DFT results

ScPd9Ag2 (P4/mmm), copper-for-silver substitution, sublattice concentration 1/8 by hybrid DFT (HSE06) → density of states within about 0.4 eV of the Fermi energy 0.605 states/eV per atom
Y4BiAs2Se (P2/m) by r²SCAN+D3(BJ)-ATM → density of states within about 0.4 eV of the Fermi energy 0.261 states/eV per atom
ordered Hf1.5Zr0.5Ni3 (Cm) by DFT (r2SCAN) → density of states within about 0.4 eV of the Fermi energy 0.889 states/eV per atom, enthalpy of mixing ΔH_mix from the Cmce end members Zr2Ni3 and Hf2Ni3 0.306 meV per atom
CuZn8 (I4/mmm) by MS-PBEl → density of states within about 0.4 eV of the Fermi energy 0.303 states/eV per atom
MgPd6Zn5 (Cmmm), neutral zinc vacancy (site 2 of 3), 36-atom supercell by BEEF-vdW → density of states within about 0.4 eV of the Fermi energy 0.241 states/eV per atom
CaPdIn5 (P4/mmm) by HISS → density of states within about 0.4 eV of the Fermi energy 0.282 states/eV per atom
NbW3Se7Te (P3m1), neutral W vacancy (site 2 of 3), 48-atom cell by optB88-vdW → density of states within about 0.4 eV of the Fermi energy 0.326 states/eV per atom
Ta3MoGa2C2 (P3m1) by DFT (PBEsol) → density of states within about 0.4 eV of the Fermi energy 0.410 states/eV per atom
Sc4C2SbTe (P-6m2), neutral tellurium antisite on the scandium site (site 1 of 2), 32-atom supercell by DFT (r2SCAN) → density of states within about 0.4 eV of the Fermi energy 0.344 states/eV per atom
1T'-TaTe2 (C2/m) by rev-vdW-DF2 → density of states within about 0.4 eV of the Fermi energy 0.410 states/eV per atom
Zr5Sb3S (P-31m), neutral Zr vacancy (17-fold site), 54-atom cell by vdW-DF-C09 → density of states within about 0.4 eV of the Fermi energy 0.566 states/eV per atom
YRh3Sn2 (P6mm), antimony-for-tin substitution, sublattice concentration 1/12 by hybrid DFT (HSE06) → density of states within about 0.4 eV of the Fermi energy 0.231 states/eV per atom